tetragonal CrB [I41/amd], face: (0 0 1), rich: B by PBEsol => surface energy of the lowest termination of (001) at the B-rich limit 3.68 J/m²